## Ta2N (space group P-31m), interstitial B, most stable site, B takes a site of N and pushes that atom out, B next to 6 Ta, host N displaced off the lattice sites
r2SCAN results
nearest B–Ta separation: 2.18 Å
B–vacancy distance (vacancy on the nearest ideal N site): 0.02 Å